tetragonal TaP (space group I4_1md) (-1.2% [001] uniaxial strain) was studied in PET-MAD-S 1.6 (machine-learned potential), where its atomic volume equals 15.6 A^3/atom.
Ag8SeF6 (space group R-3) was studied in SevenNet-0 (machine-learned potential), where its atomic volume equals 15.9 A^3/atom.